We ran r2SCAN+rVV10 on hexagonal Al3 As2 Sb1 (space group #186) and found that its calculated density is 3.94 g/cc and its cohesive energy is 3.80 eV per atom.
When rhombohedral Pd6 Si1 Yb2 (space group #166) is calculated with DFT-LDA, the calculated density is 11.37 g/cc, the energy relative to the most stable decomposition products is -6 meV atom⁻¹ and the D(E_F) is 1.39 per eV per atom.
We ran r2SCAN+rVV10 on orthorhombic Ga2 S2 Se1 (space group #36) and found that its calculated density is 4.43 g/cc, its energy relative to the most stable decomposition products is 81 meV atom⁻¹ and its cohesive energy is 3.66 eV per atom.
We ran DFT (PBEsol) on rhombohedral C2 Ta1 Zr1 (space group #166) and found that its calculated density is 10.47 g/cc, its energy relative to the most stable decomposition products is -18 meV atom⁻¹ and its D(E_F) is 0.28 per eV per atom.